Simulation summary

DD-PBE0 on HSE06 geometries predicts that Ti-site Rh in rutile (titanium dioxide) (charge +1, spin 1, about Cs symmetry, nucleus: O with 1 Rh at 1.82 Å and 2 Ti at 2.15 to 2.16 Å, 1.82 Å from the atom with the most spin) has an isotropic part of the ¹⁷O hyperfine tensor of -10.6 MHz, an anisotropic ¹⁷O hyperfine coupling constant b (A∥ = a + 2b) of -18.4 MHz, an oxygen-17 quadrupole coupling constant (QCC) of -3.92 MHz and a N↑ − N↓ in the atom's Voronoi cell of 0.399 electrons.